Calculations on ordered In0.5Al0.5Sb (#160) (temperature: 300, grain: 20) with Boltzmann equation in PET-MAD, on a structure that the potential relaxed and DFT didn't yield a mean lattice thermal conductivity in grains of 20 nm at 300 K by the Boltzmann equation in a learned potential of 2.72 W/(m K). Calculations on Ge3O12Sc4 (#2) (temperature: 300, grain: 20) with Boltzmann equation in PET-MAD, on a structure that the potential relaxed and DFT didn't yield a mean lattice thermal conductivity in grains of 20 nm at 300 K by the Boltzmann equation in a learned potential of 3.12 W/(m K). Calculations on Si3N4 (silicon nitride) (#176) (temperature: 300, grain: 20) with Boltzmann equation in PET-MAD, on a structure that the potential relaxed and DFT didn't yield a mean lattice thermal conductivity in grains of 20 nm at 300 K by the Boltzmann equation in a learned potential of 23.21 W/(m K). With Boltzmann equation in PET-MAD, on a structure that the potential relaxed and DFT didn't, we obtain for AlCNSi (#31) (temperature: 300, grain: 20) a mean lattice thermal conductivity in grains of 20 nm at 300 K by the Boltzmann equation in a learned potential of 26.80 W/(m K). With Boltzmann equation in PET-MAD, on a structure that the potential relaxed and DFT didn't, we obtain for β-boron trioxide (temperature: 300, grain: 20) a mean lattice thermal conductivity in grains of 20 nm at 300 K by the Boltzmann equation in a learned potential of 20.44 W/(m K). With Boltzmann equation in PET-MAD, on a structure that the potential relaxed and DFT didn't, we obtain for MgSb2Te4 (#166) (temperature: 300, grain: 20) a mean lattice thermal conductivity in grains of 20 nm at 300 K by the Boltzmann equation in a learned potential of 0.774 W/(m K). Calculations on HgCdS2 (P3m1) (temperature: 300, grain: 20) with Boltzmann equation in PET-MAD, on a structure that the potential relaxed and DFT didn't yield a mean lattice thermal conductivity in grains of 20 nm at 300 K by the Boltzmann equation in a learned potential of 0.91 W/(m K).